Calculated properties

LAK on r2SCAN geometries run on a-InGaZnO (In:Ga:Zn = 2:3:1), Ga atom (bonded to 5 O at 1.88 to 2.10 Å), sample 4, generated by quenching, no defect introduced (remark: such values missed their lab check; a learned potential made the glass) finished: quadrupole coupling C_Q of ⁷¹Ga = 19.7 MHz
LAK on r2SCAN geometries run on amorphous Ga-Zn oxide (Ga:Zn = 1:2), Ga atom (bonded to 4 O; 3.99 Å from the defect) at an O vacancy holding two H (charge +2; as one H on metal and a hydroxyl; the missing O was bonded to 2 Ga and 1 Zn; nearest metals Ga at 1.9 Å, Ga at 1.9 Å, Ga at 2.9 Å, Zn at 3.0 Å and Zn at 3.3 Å) (remark: such values missed their lab check; a learned potential made the glass) finished: quadrupole coupling C_Q of ⁷¹Ga = -16.2 MHz
LAK on r2SCAN geometries run on gallium zinc oxide (amorphous, 5 Ga per 1 Zn), Ga atom (bonded to 4 O; 3.10 Å from the defect) at interstitial H (charge -1; as H on metal; nearest metals Ga at 1.7 Å, Zn at 1.7 Å, Ga at 3.0 Å, Ga at 3.1 Å and Ga at 3.2 Å) (remark: such values missed their lab check; a learned potential made the glass; usually not the lowest form at this charge; includes a lasting rearrangement of the glass) finished: quadrupole coupling C_Q of ⁷¹Ga = -13.6 MHz
LAK on r2SCAN geometries run on amorphous In-Ga oxide (In:Ga = 1:2), Ga atom (with a share of the trapped electrons; neighbours O at 1.87, 1.88 and 1.90 Å; nearest metal In at 2.51 Å; 2.92 Å from the defect) at an O vacancy holding one H (charge -1; as H on metal; the missing O was bonded to 3 Ga; nearest metals Ga at 1.6 Å, Ga at 2.1 Å, Ga at 2.9 Å, In at 3.1 Å and In at 3.4 Å) (remark: such values missed their lab check; a learned potential made the glass; metals trap two of the electrons, and in HSE06 such forms are almost never as stable as charge +1; includes a lasting rearrangement of the glass; the sign means little, as η is near 1) finished: quadrupole coupling C_Q of ⁷¹Ga = -15.3 MHz, field-gradient asymmetry η = 0.97
DFT (r2SCAN) run on a-InGaZnO (In:Ga:Zn = 1:2:1), Ga atom (bonded to 4 O; 2.96 Å from the defect) at interstitial H (charge -1; as a hydroxyl; nearest metals Ga at 2.4 Å, Ga at 2.4 Å, In at 2.8 Å, Ga at 2.9 Å and Ga at 3.0 Å) (remark: such values missed their lab check; a learned potential made the glass; it may ionize in a larger cell; metals trap two of the electrons, and in HSE06 such forms are almost never as stable as charge +1; includes a lasting rearrangement of the glass; the sign means little, as η is near 1) finished: quadrupole coupling C_Q of ⁷¹Ga = 13.8 MHz, field-gradient asymmetry η = 0.93
LAK on r2SCAN geometries run on indium gallium oxide (amorphous, 1 In per 5 Ga), Ga atom (bonded to 4 O; 3.84 Å from the defect) at interstitial H (charge +1; as a hydroxyl; nearest metals Ga at 2.5 Å, Ga at 2.6 Å, In at 2.7 Å, Ga at 3.2 Å and Ga at 3.4 Å) (remark: such values missed their lab check; a learned potential made the glass; includes a lasting rearrangement of the glass) finished: quadrupole coupling C_Q of ⁷¹Ga = -14.4 MHz
LAK on r2SCAN geometries run on amorphous-phase Ga2O3, Ga atom (with a share of the trapped electrons; neighbours O at 1.89, 1.92 and 1.98 Å; nearest metal Ga at 2.50 Å; 4.75 Å from the defect) at interstitial H (charge -1; as a hydroxyl; nearest metals Ga at 2.4 Å, Ga at 2.4 Å, Ga at 2.9 Å, Ga at 3.3 Å and Ga at 3.4 Å) (remark: such values missed their lab check; a learned potential made the glass; metals trap two of the electrons; includes a lasting rearrangement of the glass) finished: quadrupole coupling C_Q of ⁷¹Ga = -34.6 MHz, field-gradient asymmetry η = 0.39
r2SCAN with semicore states run on a-InGaZnO (In:Ga:Zn = 1:4:1), Ga atom (bonded to 4 O at 1.80 to 1.94 Å), sample 7, generated by quenching, no defect introduced (remark: such values missed their lab check; a learned potential made the glass) finished: quadrupole coupling C_Q of ⁷¹Ga = -26.2 MHz
DFT (r2SCAN) run on a-InGaZnO (In:Ga:Zn = 3:2:1), Ga atom (bonded to 4 O; 3.92 Å from the defect) at interstitial H (charge -1; as a hydroxyl; nearest metals Ga at 2.5 Å, In at 2.7 Å, In at 2.9 Å, In at 2.9 Å and In at 3.0 Å) (remark: such values missed their lab check; a learned potential made the glass; it may ionize in a larger cell; metals trap two of the electrons, and in HSE06 such forms are almost never as stable as charge +1; includes a lasting rearrangement of the glass) finished: quadrupole coupling C_Q of ⁷¹Ga = -19.4 MHz, field-gradient asymmetry η = 0.78
r2SCAN with semicore states run on a-InGaZnO (In:Ga:Zn = 4:1:1), Ga atom (bonded to 4 O at 1.84 to 1.87 Å), sample 7, generated by quenching, no defect introduced (remark: such values missed their lab check; a learned potential made the glass) finished: quadrupole coupling C_Q of ⁷¹Ga = -19.8 MHz
DFT (r2SCAN) run on a-InGaZnO (In:Ga:Zn = 2:1:1), Ga atom (bonded to 5 O; 3.85 Å from the defect) at interstitial H (charge -1; as H on metal; nearest metals In at 1.8 Å, In at 1.9 Å, Zn at 2.7 Å, Zn at 3.0 Å and In at 3.2 Å) (remark: such values missed their lab check; a learned potential made the glass; usually not the lowest form at this charge) finished: quadrupole coupling C_Q of ⁷¹Ga = 14.4 MHz, field-gradient asymmetry η = 0.80
LAK on r2SCAN geometries run on amorphous Ga-Zn oxide (Ga:Zn = 1:1), Ga atom (bonded to 4 O; 2.96 Å from the defect) at an O vacancy holding one H (charge +1; as H on metal; the missing O was bonded to 1 Ga and 3 Zn; nearest metals Zn at 2.0 Å, Zn at 2.0 Å, Ga at 2.1 Å, Zn at 2.1 Å and Ga at 3.2 Å) (remark: such values missed their lab check; a learned potential made the glass; the sign means little, as η is near 1) finished: quadrupole coupling C_Q of ⁷¹Ga = 4.9 MHz
DFT (r2SCAN) run on amorphous In-Ga-Zn oxide (In:Ga:Zn = 1:3:2), Ga atom (bonded to 4 O; 3.33 Å from the defect) at interstitial H (charge +1; as a hydroxyl; nearest metals Ga at 2.5 Å, Ga at 2.5 Å, Ga at 3.3 Å, Zn at 3.4 Å and Ga at 3.5 Å) (remark: such values missed their lab check; a learned potential made the glass) finished: quadrupole coupling C_Q of ⁷¹Ga = 20.2 MHz, field-gradient asymmetry η = 0.65
DFT (r2SCAN) run on a-InGaZnO4 obtained at a quenching rate of 3 K ps⁻¹, Ga atom (bonded to 4 O; 1.83 Å from the defect) at an O vacancy with one H 4.4 Å away (charge +1; as H on metal; the missing O was bonded to 2 Ga and 1 Zn; the metals nearest to the vacant site are Ga at 1.8 Å, Ga at 2.0 Å, Zn at 2.7 Å, Zn at 2.9 Å and Zn at 3.2 Å) (remark: such values missed their lab check; a learned potential made the glass) finished: quadrupole coupling C_Q of ⁷¹Ga = 26.8 MHz, field-gradient asymmetry η = 0.46
HSE06 on r2SCAN geometries run on gallium zinc oxide (amorphous, 2 Ga per 1 Zn), Ga atom (bonded to 5 O; to 4 O without the defect; 2.72 Å from the defect) at interstitial H (charge -1; as a hydroxyl; nearest metals Ga at 2.5 Å, Zn at 2.6 Å, Ga at 2.7 Å, Zn at 2.7 Å and Zn at 2.9 Å) (remark: such values missed their lab check; a learned potential made the glass; metals trap two of the electrons; includes a lasting rearrangement of the glass) finished: quadrupole coupling C_Q of ⁷¹Ga = -23.9 MHz
LAK on r2SCAN geometries run on indium gallium oxide (amorphous, 1 In per 1 Ga), Ga atom (bonded to 4 O at 1.85 to 1.91 Å), sample 7, generated by quenching, no defect introduced (remark: such values missed their lab check; a learned potential made the glass) finished: quadrupole coupling C_Q of ⁷¹Ga = 32.8 MHz